DFT results

According to HSEsol, the Ba$_{3}$Mg$_{4}$La (110) surface (P4/mmm) (film 8.8 angstroms in thickness) has a density of states N(E) averaged over approximately E$_{F}$ ± 0.2 eV of 1.078 states/eV per atom. According to DFT-HSE06, Se substituting for Sb in Zn2Si2As3Sb (C2) (1 in 4) (remark: doubtful: it includes the strain energy of another functional's geometry) has a ΔE$_{sub}$ of 0.24 eV. According to BEEF-vdW, a neutral vacant iron site (Va$_{\mathrm{Fe}}$) (site 4 of 6) in Fe$_{13}$Ga$_{9}$ (C2/m) (in the iron-rich limit, using a cell of 44 atoms) (remark: doubtful: it includes the strain energy of another functional's geometry) has a formation enthalpy of 1.14 eV. At the DFT-PBEsol level, a thin (100)-oriented layer of RhPt$_{2}$Zn (film thickness ca. 8 Å, Miller indices {110} referred to the underlying tetragonal lattice) shows a net spin moment of 0.00 Bohr magnetons per atom.